Computed values

| compound | space group | system | functional | remark | result |
|---|---|---|---|---|---|
| HfZrO4 | Cmmm | La on Hf's site | DD-RSH-CAM | a lower state may be missing; this method missed its lab check on levels | zero phonon line (electron capture at charge 0) 5.06 eV; relaxation energy (electron capture at charge 0) 1.63 eV; mean phonon energy (electron capture at charge 0) 48 meV; lower bound on the Huang Rhys factor (electron capture at charge 0) 33.9; classical barrier to nonradiative capture (electron capture at charge 0) 1.82 eV; emission peak if radiative (electron capture at charge 0) 3.44 eV |
| rutile SnO2 | P42/mnm | K on Sn's site | r²SCAN with HSE06 band edges + a polaron self-interaction correction | an unsure finite-size correction | zero phonon line (electron capture at charge -2) 0.61 eV; relaxation energy (electron capture at charge -2) 1.07 eV; mean phonon energy (electron capture at charge -2) 51 meV; lower bound on the Huang Rhys factor (electron capture at charge -2) 21.1; classical barrier to nonradiative capture (electron capture at charge -2) 0.05 eV |
| cubic zinc(II) selenide | - | titanium interstitial (Ti_i) | DD-RSH-CAM | a lower state may be missing; this method missed its lab check on levels | zero phonon line (hole capture at charge +1) 2.10 eV; relaxation energy (hole capture at charge +1) 0.28 eV; mean phonon energy (hole capture at charge +1) 26 meV; lower bound on the Huang Rhys factor (hole capture at charge +1) 10.6; classical barrier to nonradiative capture (hole capture at charge +1) 3.01 eV; emission peak if radiative (hole capture at charge +1) 1.83 eV |
| beta-gallia | - | titanium interstitial (Ti_i) | HSE | a lower state may be missing; this method missed its lab check on levels | zero phonon line (hole capture at charge +3) 2.87 eV; relaxation energy (hole capture at charge +3) 1.43 eV; mean phonon energy (hole capture at charge +3) 71 meV; classical barrier to nonradiative capture (hole capture at charge +3) 0.37 eV; emission peak if radiative (hole capture at charge +3) 1.44 eV; emission width at 300 K (hole capture at charge +3) 0.80 eV |
| tetragonal barium titanium oxide | P4mm | silicon atom occupying a barium lattice site (Si_Ba) | HSE | the perfect host is probably unstable at 0 K | zero phonon line (hole capture at charge +1) 3.03 eV; relaxation energy (hole capture at charge +1) 1.55 eV; mean phonon energy (hole capture at charge +1) 65 meV; lower bound on the Huang Rhys factor (hole capture at charge +1) 24.0; classical barrier to nonradiative capture (hole capture at charge +1) 0.36 eV; emission peak if radiative (hole capture at charge +1) 1.49 eV |
| rocksalt magnesia | - | aluminum interstitial (Al_i) | HSE | a lower state may be missing; a charge may not be stable; this method missed its lab check on levels | zero phonon line (hole capture at charge +2) 4.46 eV; relaxation energy (hole capture at charge +2) 2.54 eV; mean phonon energy (hole capture at charge +2) 49 meV; lower bound on the Huang Rhys factor (hole capture at charge +2) 51.3; classical barrier to nonradiative capture (hole capture at charge +2) 0.36 eV; emission peak if radiative (hole capture at charge +2) 1.92 eV |
| c-boron nitride | - | arsenic interstitial (As_i) | HSE | a lower state may be missing; not converged with the cell's size; the guest may have taken a host atom's site; this method missed its lab check on levels | zero phonon line (electron capture at charge +1) 3.02 eV; relaxation energy (electron capture at charge +1) 2.28 eV |
| α-quartz SiO2 | P3221 | H on O's site | DD-RSH-CAM | this method missed its lab check on levels | zero phonon line (hole capture at charge 0) 7.07 eV; relaxation energy (hole capture at charge 0) 2.19 eV; mean phonon energy (hole capture at charge 0) 116 meV; classical barrier to nonradiative capture (hole capture at charge 0) 2.71 eV; emission peak if radiative (hole capture at charge 0) 4.88 eV; emission width at 300 K (hole capture at charge 0) 1.20 eV |